DFT results

formula & space group & system & functional & remark & result \\
\hline
clean wz-ZnO(10$\bar{1}$0) surface & - & ordered monolayer of the carboxylic acid C19H38O2 (R-COOH → RCOO* + H*, R = octadecyl, H* on a surface anion), Γ = 2.98 molecules nm⁻², 1/cell & rev-vdW-DF2 & this kind of calculation missed its lab check & SAM thickness (uncoated surface's top atom to molecules' top atom, H atoms excluded) 14.5 Å \\
wurtzite-type ZnO with sodium substituted on 16.7% and yttrium on 16.7% of the cation sites & - & unstressed, disorder represented by a single Zn$_{32}$Na$_{8}$Y$_{8}$O$_{48}$ quasirandom cell & DFT (PBEsol) & the same calculation in r2SCAN+rVV10 missed its lab check & ion-clamped dielectric constant perpendicular to c 4.37; high-frequency dielectric constant parallel to the c axis 4.45 \\
a-In–Ga–Zn–O with cation ratio In:Ga:Zn = 1:2:1 & - & 14 non-hydroxyl O atoms (those within 4 Å of the defect) at interstitial H (charge -1; as a hydroxyl; nearest metals Ga at 2.5 Å, Ga at 2.5 Å, Ga at 2.8 Å, In at 2.8 Å and In at 3.0 Å) & DFT (r2SCAN) & not checked against measurements; a learned potential made the glass; it may ionize in a larger cell; metals trap two of the electrons, and in HSE06 such forms are almost never as stable as charge +1; includes a lasting rearrangement of the glass; without the cell's charged background, about 0.2 eV higher per unit of positive charge & average initial-state O 1s core-level binding energy shift relative to the same atoms in the defect-free structure 0.01 eV \\
tantalum nitride (TaN) & P$\bar{6}$m2 & interstitial Cl atom, Cl kicks out one N and occupies its site, HCl and H$_{2}$ partial pressures of 1 bar each, neglecting compound formation & RPBE on rescaled r²SCAN geometries & not checked against measurements; the small cell strains the interstitial, raising its energy & log10 of the equilibrium concentration of dissolved Cl in atoms per host atom at 100 °C -140.9; log10 of the equilibrium concentration of dissolved Cl in atoms per host atom at 400 °C -80.4; log10 of the equilibrium concentration of dissolved Cl in atoms per host atom at 800 °C -52.3 \\
indium gallium zinc oxide (ZnInGaO$_{4}$) & R3m & Mg at the Zn position, modeled as ordered, uncharged defect & r²SCAN + T-matrix & not checked against measurements; the real, disordered material conducts heat much less well & first (lowest) phonon-scattering resonance frequency, from phase shifts, whether sharp or broad 4.8 THz \\
amorphous In$_{2}$O$_{3}$ (a-In$_{2}$O$_{3}$) & - & In atom (bonded to 6 O at 2.05 to 2.36 Å), quenched, defect-free, sample ID 6 & HSE06 on r²SCAN geometries & such values missed their lab check, which had only other elements; a learned potential made the glass & ¹¹⁵In quadrupole coupling C_Q (eQV_zz/h) 222 MHz \\
CoSi2 & Fm-3m & randomly placed interstitial C atoms, 12.1 per 100 lattice sites, begun on the site that a DFT search chose, begun with parallel moments & DFT (PBEsol) & the interstitials may not be on their most stable site; many defects may have changed form on relaxing; some light atoms bonded to each other; not fully relaxed & g(E$_{F}$), electronic density of states per atom at the Fermi level 0.28 states/(eV atom) \\
monoclinic HfO2 & P21/c & S on O's site next to W on Hf's site, charge +1, spin 1/2, on the O site with 4 Hf at a mean 2.20 Å, about C1 symmetry, nucleus: W with 6 O at 1.86 to 2.37 Å and 1 S at 2.27 Å, part of the defect and with the most spin & PBEsol on HSE06 geometries & transition-metal guests' couplings missed their lab check; much of the isotropic part may be the PAW potential's error; the PAW potential made test molecules' isotropic parts too large; the orbital term is left out, and may be large; the isotropic part lacks core polarization & ¹⁸³W Fermi contact coupling a$_{iso}$ -107 MHz \\
wurtzite AlN & P63mc & Si on Al's site, charge -1, Cs symmetry, atom: the defect's Si, with 3 N and 2 Al as neighbours & PBEsol at r²SCAN's lattice & - & highest single-atom vibrational wavenumber with all other atoms frozen 511 cm^-1 \\
SiHCl$_{3}$ on an otherwise clean Pd(111) surface & - & 0.95 intact molecules per nm² & r²SCAN+rVV10 & this method missed its lab check; at best metastable, as a reacted form is lower in r2SCAN+rVV10 & E$_{ads}$ (negative for stable adsorption) -0.85 eV \\
a single Rh adatom on Au(100) & - & - & r²SCAN+rVV10 & functionals disagree on its spin & nearest Au neighbor distance in the transition-state geometry of the most favorable hop 2.54 Å; perpendicular height at the transition state for the most favourable hop, referenced to the clean surface's highest atom 1.90 Å; net Bader charge at the saddle point of the lowest-energy hopping path 0.22 e; magnitude of the Hirshfeld atomic spin population N↑ − N↓ of the adatom at the easiest hop's saddle point 1.35 μ_B \\
amorphous In-Ga-Zn oxide (In:Ga:Zn = 2:1:2) & - & O atom (bonded to 3 In and 1 Ga; 3.60 Å from the defect) at interstitial H (charge -1; as a hydroxyl; nearest metals Zn at 2.6 Å, In at 2.6 Å, In at 2.9 Å, In at 2.9 Å and In at 3.0 Å) & HSE06 on r²SCAN geometries & such values missed their lab check; a learned potential made the glass; it may ionize in a larger cell; metals trap two of the electrons, and in HSE06 such forms are almost never as stable as charge +1 & ¹⁷O quadrupole coupling constant (C_Q) 2.07 MHz \\
CH$_{3}$CH$_{2}$OH* → CH$_{2}$CH$_{2}$OH* + H* on Rh(111) with 2.5 Me-amd per nm² & - & 1.57 nm² cell, Me-amd: N,N'-dimethylacetamidinate & rev-vdW-DF2 & not checked against measurements & reaction energy with each species adsorbed separately 0.17 eV \\
reaction Al(CH3)3* → Al(CH3)2* + CH3* on Al-terminated RuAl(100) precovered with 1.9 chd per nm² & - & 1.61 nm² cell, chd: 1,3-cyclohexadiene & harmonic transition-state theory on RPBE//rev-vdW-DF2 & - & log10 k$_{fwd}$ (s⁻¹) at 200 °C 4.8; log10 k$_{fwd}$ (s⁻¹) at 300 °C 6.3; log10 k$_{fwd}$ (s⁻¹) at 400 °C 7.3; log10 of the reactive sticking probability at 300 °C, assuming no blocking by the layer -11.5 \\
ZrSiO4 & I41/amd & N on O's site, net spin 0 μB at charge +5 and 1 μB at charge +4, in a metastable form at charge +4 & DD-r²SCAN & it has rearranged away from the named sites; the same atoms are lower as another defect; a lower electronic state was found; an unsure charge correction; such values missed their lab check & energy released on relaxing charge state +5 from the equilibrium geometry of charge state +4 to its own 3.78 eV; energy released on relaxing charge state +4 from the equilibrium geometry of charge state +5 to its own 0.54 eV \\
an O vacancy with added 2 H near the interface of orthorhombic Hf0.5Zr0.5O2(100) on amorphous SiO2 & - & 0.7 Å into the orthorhombic Hf0.5Zr0.5O2 from interface 1 & hybrid DFT (HSE06) & one site in one model; a lower state of another sort isn't counted; not checked against measurements & binding energy against dissociation into 2 free H atoms (positive = bound), with charge +2 conserved 5.17 eV; binding energy (positive if bound) relative to 2 free H atoms (Fermi level at mid-gap of orthorhombic Hf0.5Zr0.5O2) 5.17 eV \\
β-silicon nitride & P6$_{3}$/m & defect pair of C at the N position and an interstitial H atom, N sublattice position coordinated by 3 Si atoms, mean separation 1.73 Å, total spin magnetization 0 μB (charge state +2), 1 μB (charge state +1), metastable state of the +1 defect & HSE06 + one-dimensional multiphonon theory & a lower electronic state was found; one charge is never the lowest (negative U); the pair isn't bound at some charges; one vibration describes it poorly; such values missed their lab check badly, and real capture can be far faster & σ$_{p}$ (direct multiphonon, 300 K, q = +1) 2.3e-24 cm²; σ$_{p}$ (direct multiphonon, 450 K, q = +1) 4.4e-22 cm²; hole capture coefficient C$_{p}$ at 300 K by direct multiphonon capture, initial charge state +1 2.7e-17 cm³/s \\
cubic diamond (carbon) & - & defect pair of Ge on a lattice site and a C self-interstitial, charge +1, spin 1/2, about C1 symmetry, nucleus: C with 4 C at 1.47 to 1.58 Å, 2.24 Å from the atom with the most spin, mean of 2 alike & r²SCAN on HSE06 geometries & in a test radical the isotropic part was over 25% off the all-electron value & ¹³C Fermi contact term a 25.8 MHz; ¹³C anisotropic hyperfine parameter b (A∥ = a + 2b) 3.42 MHz \\
α-cristobalite SiO$_{2}$(101) surface with 4.9 single silanol groups per nm² & - & band of the bend of CH bonded to two C and Hf (the 3rd highest in wavenumber of 4 such; 6 modes per cell) at the reacting site after the step O-H* + Hf(MeCp)2Me(OMe) → O-Hf(MeCp)2Me* + MeOH, slab model with a cell area of 1.6 nm² & r²SCAN+rVV10 & such values missed their lab check in r2SCAN+rVV10; the product may have lower forms & harmonic band position averaged over modes with intensities as weights 882 cm^-1; harmonic frequency ω of the deuterated analog (D for H) 704 cm^-1 \\
V_Al near the Al$_{2}$O$_{3}$/Al$_{0.25}$Ga$_{0.75}$N(0001) interface & - & depth 6.0 Å in Al$_{0.25}$Ga$_{0.75}$N, interface 1 = Ga-polar (0001) Al$_{0.25}$Ga$_{0.75}$N meeting Al$_{2}$O$_{3}$, 4 N nearest neighbours & TASK & one site in one model; one charge is only metastable; the defect moves or rebonds away from this site; the same calculation in HSE06 missed its lab check & thermodynamic charge-state transition energy (+4/+3) from the valence band top of Al$_{0.25}$Ga$_{0.75}$N -0.43 eV \\
gas-phase ion-pair formation e⁻ + Cu(acac)(C2Me2) → Cu(acac)⁻ + MeC≡CMe⁺ + e⁻ & - & C2Me2: 2-butyne, acac: acetylacetonato & PBE0-D3(BJ)//ωB97X-D3(BJ) & not checked against measurements & thermochemical threshold E$_{th}$(0 K) 10.39 eV \\
Cu(acac)2 adsorbed on Al/Cu-terminated η2-CuAl(001) (axes b < c < a) & - & acac: acetylacetonate & detailed balance with unit sticking on RPBE//rev-vdW-DF2 & the same calculation in rev-vdW-DF2 missed its lab check on binding energies & log10 of the thermal desorption rate constant k$_{des}$ in s⁻¹ at 200 °C -5.7; log10 of the thermal desorption rate constant k$_{des}$ in s⁻¹ at 300 °C -1.5; log10 of the thermal desorption rate constant k$_{des}$ in s⁻¹ at 400 °C 1.4 \\
a single Y adatom on Fe(100) & - & - & transition-state theory on RPBE & the same calculation in r2SCAN+rVV10 missed its lab check on barriers; only a scale, as the barrier is under 3 kT & site-to-site jump frequency per path along the easiest direction at 250 °C 2.2e+11 s⁻¹; site-to-site jump frequency per path along the easiest direction at 400 °C 3.6e+11 s⁻¹ \\
bare Ru(0001) & - & C atom (in C6H5S; bonded to H and 2 C, and to Ru of the surface; C-C 1.43 to 1.44 Å, C-surface Ru 2.55 Å; one of 2 alike) of reacted PhSH (split into C6H5S (on Ru) and H (on Ru)), coverage 0.99 per nm² & r²SCAN ΔSCF on r²SCAN+rVV10 geometries & not checked against measurements; other products may be lower & core-level C 1s binding-energy shift (relative to C bonded to H and 2 C in gaseous PhSH, a weighted mean over 3 such atoms, after adding the adsorbate-free surface's work function) -0.63 eV; initial-state part of the C 1s shift (relative to C bonded to H and 2 C in gaseous PhSH, a weighted mean over 3 such atoms, after adding the adsorbate-free surface's work function) 2.22 eV; final-state (screening) part of the C 1s shift (relative to C bonded to H and 2 C in gaseous PhSH, a weighted mean over 3 such atoms, after adding the adsorbate-free surface's work function) -2.85 eV \\
O vacancy near the interface of nitrided SiO2 on 4H-SiC(11-20) & - & d = 2.6 Å from interface 1 into a-SiO$_{2}$, local coordination 2 × Si & hybrid DFT (HSE06) & one site in one model; one charge is only metastable; a charge may be bound only by the small cell; this method missed its lab check; includes rebonding & offset ΔQ of the potential energy minima in the configuration coordinate diagram, +1/0 17.0 amu^½ Å \\
heavily zinc-doped AlP (F-43m, 1.5×10²¹ dopant atoms/cm³ on 6.25% of the aluminum sites) & - & neutral dopants arranged periodically, fixed undoped r2SCAN cell, without spin-orbit interaction & LAK on r²SCAN geometries & the same calculation in HSE06 missed its lab check; the mass is rough, as the band is strongly mixed & hole optical effective mass 0.697 m0; intraband plasma frequency 1.73 eV \\
In-Zn-O in the amorphous phase (In:Zn at. ratio 5:1) & - & O atom (bonded to 3 In and 1 Zn; 2.79 Å from the defect) at interstitial H (charge +1; as a hydroxyl; nearest metals In at 2.6 Å, In at 2.7 Å, In at 2.8 Å, In at 2.9 Å and In at 3.1 Å) & LAK on r²SCAN geometries & such values missed their lab check; a learned potential made the glass & ¹⁷O quadrupole coupling constant (C_Q) -2.08 MHz \\
bare GaAs(110) & - & surface Ga atom (bonded to 3 As, and to O of the adsorbate; 0.3 Å below the adsorbate-free surface's top heavy atom) beside intact adsorbed AlMe2(OiPr), coverage 0.74 per nm² & PBEsol ΔSCF on r²SCAN+rVV10 geometries & its lab check passed, but had no case like this; its calibration, in a metal, may not carry over & Ga 2p3/2 binding energy (referenced to the vacuum level of the adsorbate-free surface, calibrated to one measured line) 1121.68 eV \\
one adsorbed Na atom on the bare (110) surface of InAs & - & - & transition-state theory on PBEsol with r²SCAN+rVV10's prefactor & the same calculation in r2SCAN+rVV10 missed its lab check on barriers; the prefactor is assumed, and may be tenfold off & site-to-site jump frequency per path along the easiest direction at 25 °C 8.9e+09 s⁻¹; site-to-site jump frequency per path along the easiest direction at 100 °C 2.9e+10 s⁻¹; site-to-site jump frequency per path along the easiest direction at 250 °C 1.1e+11 s⁻¹ \\
N on O's site near the interface of SiO2 on Si(001) & - & d = 0.5 Å from interface 2 into a-SiO$_{2}$, local coordination 2 × Si & HISS & one site in one model; one charge is only metastable; includes a wider rearrangement of the stack; the same calculation in HSE06 missed its lab check & Fermi energy relative to the Si VBM at which charge states +1 and 0 are equally stable -0.64 eV \\
cleavage of AlH(CH$_{3}$)$_{2}$* into Al(CH$_{3}$)$_{2}$* + H* on an Al$_{3}$Ta(110) slab terminated by Al and pre-covered by 3.6 N(CH$_{3}$)$_{2}$ per nm² & - & periodic surface cell of 1.4 square nanometres & rev-vdW-DF2 & - & Al-H bond length in the transition state (breaking bond) 2.98 Å; abs(ν$_{imag}$) at the TS, rigid slab 204 cm^-1; net adsorbate charge at the transition state from Bader analysis -1.20 e; zero-point energy correction to the forward activation energy -0.07 eV \\
bare Ta(110) & - & surface Ta atom (bonded to H and 10 Ta, and to N of the adsorbate; 0.1 Å above the adsorbate-free surface's top heavy atom) beside the adsorbed product of the step N2H4 → NHNH2* + H* (N2H4 dissociates at a bond to H), coverage 0.81 per nm² & r²SCAN+rVV10 & the product may have lower forms & interatomic distance between bonded Ta and H atoms 2.01 Å; d$_{min}$(Ta–Ta) 2.82 Å; Ta-Ta bond length (max) 3.45 Å; tantalum–nitrogen bond distance to the adsorbate 2.22 Å \\